First-principles data

Within the study of adsorption in HSE06 (starting from r²SCAN's structures), the (0001) surface of Be2Ti3N4 (R-3m) is found to have a ΔE_Cl* (HSE06) of -1.78 eV.
Within the study of adsorption in HSE06 (starting from r²SCAN's structures), the (001) surface plane of TiGeTe (P4/nmm, no. 129) is found to have a ΔE_Cl* (HSE06) of 0.66 eV.
The (001) surface plane of Al5GaTi2Ge (I-4m2, no. 119) was studied in the study of adsorption in HSE06 (starting from r²SCAN's structures), where its ΔE_Cl* (HSE06) equals -0.84 eV.
Within the study of adsorption in HSE06 (starting from r²SCAN's structures), the (0001) surface of Mg2Ti9N10 (P-3m1) is found to have a ΔE_Cl* (HSE06) of -2.09 eV, an adsorption energy E_ads of OH calculated with the HSE06 hybrid functional of -2.03 eV and a HSE06-calculated ΔE_Cl* − ΔE_OH* of -0.06 eV.
The (0001) surface plane of ZnMg2 (P6_3/mmc, no. 194) was studied in the study of adsorption in HSE06 (starting from r²SCAN's structures), where its ΔE_Cl* (HSE06) equals -1.68 eV, its adsorption energy E_ads of OH calculated with the HSE06 hybrid functional equals -1.50 eV and its HSE06-calculated ΔE_Cl* − ΔE_OH* equals -0.17 eV.
The (010) surface of Li9Ti20N30 (C2/m) was studied in the study of adsorption in HSE06 (starting from r²SCAN's structures), where its ΔE_Cl* (HSE06) equals -2.94 eV.